According to r2SCAN, Pb2ZrTiO6 in Amm2 (remark: doubtful: it includes the strain energy of another functional's geometry) has a ΔE_f of -2.66 eV per atom.
According to PBEsol, tetragonal Sc2V2PtCu in P4/mmm has a ΔE_f of -0.13 eV per atom.
At the PBEsol level, tetragonal VGeO4 in I4_1md shows a ΔE_f of -2.09 eV per atom.
According to PET-OMat-S (machine-learned potential), rhombohedral SnBeSe2 in R-3m has a ΔE_f of -0.27 eV per atom.
According to RPBE, HgCdSeTe in R3m has a ΔE_f of -0.42 eV per atom.
At the LDA level, In2GaAlAs4 in Pmm2 (remark: doubtful: it includes the strain energy of another functional's geometry) shows a ΔE_f of -0.26 eV per atom.
At the r2SCAN level, hexagonal Sc2Ta2Al3 in P6/mmm (remark: doubtful: it includes the strain energy of another functional's geometry) shows a ΔE_f of -0.38 eV per atom.
At the PBEsol level, tetragonal In2Te5 in I4/m shows a ΔE_f of -0.19 eV per atom. Experiment gives In2Te5 (phase not stated) a formation enthalpy of -175.3 kJ/mol (298.15 K).
At the r2SCAN level, GdFeO3-type YVO3 (started as Pnma) (remark: doubtful: it includes the strain energy of another functional's geometry) shows a ΔE_f of -3.33 eV per atom.
At the PBE level, AgMg in R-3m shows a ΔE_f of -0.13 eV per atom. Measurements on AgMg (β-brass type) find a formation enthalpy of -36.9 kJ/mol (273 K).
At the PBE+U level, tetragonal Cr9Ag2CuO16 in P-4m2 shows a ΔE_f of -1.93 eV per atom.
According to LDA, Ge3Si in Cm has a ΔE_f of 0.01 eV per atom.